First-principles data

compound; space group; system; theory; remark; result
trigonal SnAlV6; #143; -; PET-MAD-S 1.6 (machine-learned potential); -; "shear modulus (Hill average) 38.61 GPa; Young's modulus (Hill average) 106.9 GPa; highest zone-centre vibration of the computed cell 382.5 cm⁻¹; energy relative to the Pm-3 order -8.763 meV/atom; Poisson's ratio (Hill average) 0.385; longitudinal speed of sound in a polycrystal 5.637 km/s"
rhombohedral Sc4Ca2SrO9; #155; -; MACE-MPA-0+D3(BJ) (machine-learned potential); -; "shear modulus (Hill average) 59.54 GPa; Young's modulus (Hill average) 155.1 GPa; elastic constant C11 233.2 GPa; elastic constant C12 97.83 GPa; elastic constant C13 57.27 GPa; elastic constant C33 284.9 GPa"
rhombohedral GaPd6Ba2As; #166; -; PET-OMat-S (machine-learned potential); -; "shear modulus (Hill average) 20.31 GPa; Young's modulus (Hill average) 56.02 GPa; elastic constant C11 120.0 GPa; elastic constant C12 65.15 GPa; elastic constant C13 59.12 GPa; elastic constant C33 96.03 GPa"
trigonal ZrLiRbF6; #149; -; PBEsol; -; "shear modulus (Hill average) 11.42 GPa; Young's modulus (Hill average) 29.87 GPa; elastic constant C11 47.06 GPa; elastic constant C12 21.88 GPa; elastic constant C13 16.32 GPa"
tetragonal Ni4PdMnFe2; #123; -; PBEsol; -; "shear modulus (Hill average) 89.47 GPa; Young's modulus (Hill average) 231.9 GPa; elastic constant C11 241.6 GPa; elastic constant C12 162.4 GPa; elastic constant C13 153.0 GPa; elastic constant C33 292.1 GPa"
orthorhombic AuGa3Ag12; #42; -; PET-MAD-S 1.6 (machine-learned potential); -; "shear modulus (Hill average) 25.64 GPa; Young's modulus (Hill average) 69.91 GPa; Poisson's ratio (Hill average) 0.363; longitudinal speed of sound in a polycrystal 3.396 km/s; transverse speed of sound in a polycrystal 1.574 km/s; elastic Debye temperature 205.1 K"
Ag3Ga2BiSe6; C2/m; -; PET-OMAD-S (machine-learned potential); -; "shear modulus (Hill average) 24.36 GPa; Young's modulus (Hill average) 65.27 GPa; Poisson's ratio (Hill average) 0.340; longitudinal speed of sound in a polycrystal 3.645 km/s; transverse speed of sound in a polycrystal 1.796 km/s; elastic Debye temperature 217.6 K"
hexagonal Ta2SiC; #194; -; PET-OMAD-S (machine-learned potential); -; "shear modulus (Hill average) 103.8 GPa; Young's modulus (Hill average) 267.8 GPa; elastic constant C11 293.9 GPa; elastic constant C12 136.4 GPa; elastic constant C13 187.8 GPa; elastic constant C33 320.3 GPa"
orthorhombic Cu5Ru2Ni; #47; -; PET-OMat-S (machine-learned potential); -; "shear modulus (Hill average) 66.09 GPa; Young's modulus (Hill average) 176.4 GPa; Poisson's ratio (Hill average) 0.335; longitudinal speed of sound in a polycrystal 5.231 km/s; transverse speed of sound in a polycrystal 2.606 km/s; elastic Debye temperature 376.7 K"
rhombohedral AlLaS3; #167; -; HSE06; doubtful: the cell is unstable against strain in DFT; "shear modulus (Hill average) 32.29 GPa; Young's modulus (Hill average) 86.46 GPa; elastic constant C11 145.6 GPa; elastic constant C12 84.54 GPa; elastic constant C13 55.20 GPa; elastic constant C33 130.3 GPa"
trigonal Mo2Ta4C3; #156; -; PET-OMat-S (machine-learned potential); -; "shear modulus (Hill average) 115.5 GPa; Young's modulus (Hill average) 299.5 GPa; elastic constant C11 431.7 GPa; elastic constant C12 133.1 GPa; elastic constant C13 161.6 GPa; elastic constant C33 436.1 GPa"
rhombohedral AgPtF6; #148; -; PET-MAD-S 1.6 (machine-learned potential); -; "shear modulus (Hill average) 4.31 GPa; Young's modulus (Hill average) 12.39 GPa; elastic constant C11 46.42 GPa; elastic constant C12 23.36 GPa; elastic constant C13 27.65 GPa; elastic constant C33 51.77 GPa"
tetragonal Au3Pd4Nb; #139; -; PET-OMat-S (machine-learned potential); -; "shear modulus (Hill average) 51.80 GPa; Young's modulus (Hill average) 139.9 GPa; highest zone-centre vibration of the computed cell 193.8 cm⁻¹; Poisson's ratio (Hill average) 0.351; longitudinal speed of sound in a polycrystal 4.019 km/s; transverse speed of sound in a polycrystal 1.928 km/s"
orthorhombic ThTeF2; #59; -; SevenNet-l3i5 (machine-learned potential); doubtful: it relaxed to a cell whose proportions differ from the given one's by over 8%; "shear modulus (Hill average) 27.26 GPa; Young's modulus (Hill average) 74.43 GPa; Poisson's ratio (Hill average) 0.365; longitudinal speed of sound in a polycrystal 3.926 km/s; transverse speed of sound in a polycrystal 1.808 km/s; elastic Debye temperature 224.2 K"
tetragonal AuRuTi4; #123; -; PET-OMat-S (machine-learned potential); -; "shear modulus (Hill average) 60.32 GPa; Young's modulus (Hill average) 158.1 GPa; elastic constant C11 241.6 GPa; elastic constant C12 77.93 GPa; elastic constant C13 115.2 GPa; elastic constant C33 161.6 GPa"
monoclinic Ga4InP5; #8; -; GFN1-xTB (tight binding); -; "shear modulus (Hill average) 37.22 GPa; Young's modulus (Hill average) 95.11 GPa; Poisson's ratio (Hill average) 0.278; Vickers hardness (empirical estimate) 5.620 GPa; longitudinal speed of sound in a polycrystal 5.521 km/s; transverse speed of sound in a polycrystal 3.064 km/s"
VRuPd2; P4/mmm; -; PET-OMat-S (machine-learned potential); -; "shear modulus (Hill average) 112.0 GPa; Young's modulus (Hill average) 285.8 GPa; elastic constant C11 318.4 GPa; elastic constant C12 190.4 GPa; elastic constant C13 140.3 GPa; elastic constant C33 338.2 GPa"
Sr3PbS4; P4/mmm; on the lattice of Sr3CaS4; PET-OMat-S+D3(BJ) (machine-learned potential); -; "shear modulus (Hill average) 34.29 GPa; Young's modulus (Hill average) 86.56 GPa; elastic constant C11 103.7 GPa; elastic constant C12 59.07 GPa; elastic constant C13 17.65 GPa; elastic constant C33 150.1 GPa"
rhombohedral Ru3IrZr2; #166; -; PET-OMat-S (machine-learned potential); -; "shear modulus (Hill average) 75.22 GPa; Young's modulus (Hill average) 202.8 GPa; elastic constant C11 329.6 GPa; elastic constant C12 184.3 GPa; elastic constant C13 158.8 GPa; elastic constant C33 343.8 GPa"
TaCoSi; F-43m; -; SevenNet-l3i5 (machine-learned potential); -; "shear modulus (Hill average) 32.03 GPa; Young's modulus (Hill average) 90.51 GPa; elastic constant C11 226.9 GPa; elastic constant C12 146.5 GPa; elastic constant C44 27.50 GPa; Poisson's ratio (Hill average) 0.413"
tetragonal Hf2LaKO6; #123; -; MACE-MPA-0 (machine-learned potential); -; "shear modulus (Hill average) 89.50 GPa; Young's modulus (Hill average) 228.9 GPa; elastic constant C11 311.1 GPa; elastic constant C12 84.90 GPa; elastic constant C13 105.3 GPa; elastic constant C33 342.9 GPa"
rhombohedral Al2Ga3P4As; #160; -; PET-MAD-S 1.6 (machine-learned potential); -; "shear modulus (Hill average) 46.22 GPa; Young's modulus (Hill average) 115.2 GPa; elastic constant C11 146.2 GPa; elastic constant C12 45.22 GPa; elastic constant C13 35.66 GPa; elastic constant C33 156.3 GPa"
tetragonal AgTi; #141; -; HSE06; doubtful; "shear modulus (Hill average) 40.97 GPa; Young's modulus (Hill average) 108.7 GPa; energy relative to the P4/mmm structure -145.9 meV/atom; Poisson's ratio (Hill average) 0.327; longitudinal speed of sound in a polycrystal 4.639 km/s; transverse speed of sound in a polycrystal 2.353 km/s"
tetragonal Zn5STe4; #82; -; SevenNet-0 (machine-learned potential); -; "shear modulus (Hill average) 14.67 GPa; Young's modulus (Hill average) 39.79 GPa; elastic constant C11 62.28 GPa; elastic constant C12 34.85 GPa; elastic constant C13 40.14 GPa; elastic constant C33 58.37 GPa"